Task: estimate the PBE result for CoIrSi$_2$ [P2$_1$] (on the lattice of IrCoGe2).
Answer: average distance from each atom to its closest neighbor 2.290 Å and average nearest-neighbor distance at the 4-coordinate Si site 2.372 Å

Task: estimate the PBEsol result for a nanosheet of AlAs$_2$B (on the lattice of AlBP2).
Answer: average distance from each atom to its closest neighbor 1.976 Å, z$_{max}$ − z$_{min}$ of the atomic positions 0.000 Å and first-shell ⟨d⟩ at the As site 1.919 Å

Q: What does PBE give for MgZn7O8 [Pm] (-1.5% uniaxial strain along [001], other dimensions held)?
A: The average distance from each atom to its closest neighbor is 1.985 Å, the minimum distance from O to its nearest neighbors is 1.971 Å and the d$_{max}$ from O to its first coordination shell is 2.002 Å.

Task: estimate the PBE result for a sheet of BiSbSe2Te (+1% biaxial strain in its plane).
Answer: average distance from each atom to its closest neighbor 2.932 Å, z$_{max}$ − z$_{min}$ of the atomic positions 7.167 Å, minimum distance from Bi to its nearest neighbors 2.892 Å and d$_{max}$ from Bi to its first coordination shell 3.266 Å

Task: estimate the PBE result for a nanosheet of ReSeTe.
Answer: average distance from each atom to its closest neighbor 2.587 Å, z$_{max}$ − z$_{min}$ of the atomic positions 3.197 Å, cell parameter a 3.574 Å and average nearest-neighbor distance at the 6-coordinate Re site 2.612 Å

Q: What does PBEsol give for HfMo$_3$N$_4$ [P$\bar{3}$m1] (+4.5% shear strain between [1-100] and [0001])?
A: The average distance from each atom to its closest neighbor is 2.141 Å, the minimum distance from N to its nearest neighbors is 2.121 Å and the d$_{max}$ from N to its first coordination shell is 2.271 Å.

Task: estimate the PBE result for GeN$_4$SiZn$_2$ [Pc] (+1% biaxial strain in the (100) plane, other dimensions held).
Answer: average distance from each atom to its closest neighbor 1.870 Å, minimum distance from Zn to its nearest neighbors 2.050 Å and d$_{max}$ from Zn to its first coordination shell 2.138 Å

Q: What does PBEsol give for SnGe3Si2N8 [Pm] (+2.4% uniaxial strain along [100], other dimensions held)?
A: The average distance from each atom to its closest neighbor is 1.811 Å, the minimum distance from Si to its nearest neighbors is 1.752 Å and the d$_{max}$ from Si to its first coordination shell is 1.817 Å.

Q: What does PBEsol give for InGa6AlN8 [Pm] (+1% biaxial strain in the (010) plane, other dimensions held)?
A: The average distance from each atom to its closest neighbor is 1.953 Å, the minimum distance from In to its nearest neighbors is 2.105 Å and the d$_{max}$ from In to its first coordination shell is 2.150 Å.

Task: estimate the PBE+D3(BJ) result for Al2NP [R3m] (+1.12% shear strain between [0001] and [1-100]).
Answer: average distance from each atom to its closest neighbor 2.023 Å, minimum distance from N to its nearest neighbors 1.899 Å and d$_{max}$ from N to its first coordination shell 2.056 Å

Task: estimate the PBEsol result for AlO$_4$Ta [Cmc2$_1$] (on the lattice of ScTaO4).
Answer: average distance from each atom to its closest neighbor 1.851 Å and average nearest-neighbor distance at the 7-coordinate Al site 2.265 Å

Task: estimate the PBEsol result for PdAu2In3 [P3m1] (on the lattice of NiAu2In3).
Answer: average distance from each atom to its closest neighbor 2.705 Å and average nearest-neighbor distance at the 6-coordinate Pd site 2.659 Å